| crystal | space group | theory | calculated band gap [eV] |
|---|---|---|---|
| Y2Zr5O13 | P1 | HSE06 hybrid DFT | 5.54 |
| WIn₂O₅ | P2₁/c | r2SCAN meta-GGA | 0.92 |